First-principles data

Q: What does PET-MAD-S 1.6 (machine-learned potential) give for a neutral missing Ca atom (v_Ca) in CaCu5 (space group P6/mmm, #191) (supercell size: 36 atoms, chemical potential limit: Cu-rich)?
A: The defect formation enthalpy ΔHf is 2.12 eV.

Q: What does AM05 give for a neutral missing Ti atom (v_Ti) (next to 3 C and 3 N) in Ti3CN2 (space group P-3m1, #164) (24-atom host supercell, chemical potentials taken from the elemental phases) (remark: doubtful: it includes the strain energy of another functional's geometry)?
A: The defect formation enthalpy ΔHf is 6.08 eV.

Task: estimate the PET-OMAD-S (machine-learned potential) result for a neutral missing Ti atom (v_Ti) in Ti2Cd (space group I4/mmm, #139) (supercell size: 27 atoms, chemical potential limit: Ti-rich).
Answer: defect formation enthalpy ΔHf 2.52 eV

Q: What does PBEsol give for a neutral Sc-on-Nb antisite defect (Sc_Nb) in ScNbC2 (space group R-3m, #166) (28-atom host supercell, chemical potentials taken from the elemental phases)?
A: The defect formation enthalpy ΔHf is 1.33 eV.

Q: What does PET-OMat-S (machine-learned potential) give for a neutral missing Te atom (v_Te) (site 5 of 5) in W2Mo2Se3Te5 (space group P3m1, #156) (36-atom host supercell, chemical potentials taken from the elemental phases) (remark: doubtful: it includes the strain energy of another functional's geometry)?
A: The defect formation enthalpy ΔHf is 2.28 eV.

Q: What does r2SCAN give for a neutral W-on-Mo antisite defect (W_Mo) (next to 4 Mo and 4 W) in ordered W0.5Mo0.5 (space group C2/m, #12) (supercell size: 24 atoms, chemical potential limit: Mo-rich)?
A: The defect formation enthalpy ΔHf is 0.00 eV.

Task: estimate the PW91 result for a neutral Sc vacancy (site 2 of 3) in Sc3BiO6 (space group R3) (40-atom cell, from the pure elements) (remark: doubtful: it includes the strain energy of another functional's geometry).
Answer: defect formation enthalpy ΔHf 11.51 eV

Task: estimate the PET-OMat-S (machine-learned potential) result for a neutral Sb-on-In antisite defect (Sb_In) (next to 1 P and 3 Sb) in In2Ga4PSb5 (space group Pm, #6) (24-atom host supercell, chemical potentials taken from the elemental phases).
Answer: defect formation enthalpy ΔHf 1.15 eV

Q: What does r2SCAN give for a neutral missing Sr atom (v_Sr) in SrPd3O4 (space group Pm-3n, #223) (32-atom host supercell, chemical potentials taken from the elemental phases)?
A: The defect formation enthalpy ΔHf is 7.43 eV.

Q: What does PBEsol give for a neutral missing N atom (v_N) (next to 1 Ge and 2 Si) in ordered Ge0.5Si2.5N4 (space group I-4, #82) (28-atom host supercell, chemical potentials taken from the elemental phases) (remark: doubtful)?
A: The defect formation enthalpy ΔHf is 4.26 eV.

Q: What does PBE give for a neutral missing Co atom (v_Co) in O3-lithium cobalt oxide (28-atom host supercell, chemical potentials taken from the elemental phases) (remark: doubtful)?
A: The defect formation enthalpy ΔHf is 2.32 eV.

Q: What does r2SCAN give for a neutral missing N atom (v_N) (next to 6 Sc) in Sc3TiN4 (space group Pm-3m, #221) (32-atom host supercell, chemical potentials taken from the elemental phases)?
A: The defect formation enthalpy ΔHf is 4.41 eV.

Q: What does PBE give for a neutral Se-on-S antisite defect (Se_S) in ordered HfS0.5Se1.5 (space group P3m1, #156) (in-plane strain: -2% biaxial, plane: (0001), cell size: 24 atoms, μi = μi(pure element)) (remark: doubtful: it includes the strain energy of another functional's geometry)?
A: The defect formation enthalpy ΔHf is 0.47 eV.

Q: What does PET-OMAD-S (machine-learned potential) give for a neutral missing Te atom (v_Te) (site 7 of 9) in a sheet of Bi5SbTe9 (30-atom host supercell, chemical potentials taken from the elemental phases)?
A: The defect formation enthalpy ΔHf is 1.30 eV.

Q: What does PET-OMat-S (machine-learned potential) give for a neutral missing Li atom (v_Li) in Li2BaTa2O7 (space group I4/mmm, #139) (24-atom host supercell, chemical potentials taken from the elemental phases)?
A: The defect formation enthalpy ΔHf is 4.36 eV.

Task: estimate the PBE result for the neutral Li interstitial (Li_i) in ordered Sn0.5Si0.5O2 (space group P2, #3) (36-atom host supercell, chemical potentials taken from the elemental phases) (remark: doubtful: it includes the strain energy of another functional's geometry).
Answer: defect formation enthalpy ΔHf -2.04 eV

Task: estimate the PBE result for a neutral missing N atom (v_N) (site 4 of 6) in GaAlB4N6 (space group Cm, #8) (36-atom host supercell, chemical potentials taken from the elemental phases).
Answer: defect formation enthalpy ΔHf 4.35 eV

Task: estimate the rSCAN result for a neutral missing Y atom (v_Y) in YSc2AlN4 (space group R3m, #160) (32-atom host supercell, chemical potentials taken from the elemental phases) (remark: doubtful: it includes the strain energy of another functional's geometry).
Answer: defect formation enthalpy ΔHf 8.02 eV

Task: estimate the PET-MAD-S 1.6 (machine-learned potential) result for a neutral missing Ga atom (v_Ga) in B2 NiGa (supercell size: 32 atoms, chemical potential limit: Ga-rich).
Answer: defect formation enthalpy ΔHf 1.28 eV

Task: estimate the PET-OMat-S (machine-learned potential) result for a neutral Si vacancy (site 9 of 11) in Ge3Si11 (space group Cm) (56-atom cell, Ge-rich).
Answer: defect formation enthalpy ΔHf 3.12 eV

Task: estimate the PET-OMat-S (machine-learned potential) result for a neutral Pt-on-Si antisite defect (Pt_Si) in tetragonal diplatinum silicide (supercell size: 24 atoms, chemical potential limit: Pt-rich).
Answer: defect formation enthalpy ΔHf 0.96 eV

Q: What does LAK give for a neutral Ge-on-Sn antisite defect (Ge_Sn) (site 4 of 4) in Sn4GeSeTe4 (space group Cm, #8) (30-atom host supercell, chemical potentials taken from the elemental phases) (remark: doubtful: it includes the strain energy of another functional's geometry)?
A: The defect formation enthalpy ΔHf is 0.12 eV.

Q: What does PBE give for a neutral Se vacancy (site 1 of 4) in WMo3Se8 (space group P-6m2) (36-atom cell, from the pure elements) (remark: doubtful: it includes the strain energy of another functional's geometry)?
A: The defect formation enthalpy ΔHf is 2.81 eV.

Q: What does SevenNet-0+D3(BJ) (machine-learned potential) give for a neutral missing Sc atom (v_Sc) in ScGaAl2O6 (space group R3, #146) (40-atom host supercell, chemical potentials taken from the elemental phases)?
A: The defect formation enthalpy ΔHf is 12.73 eV.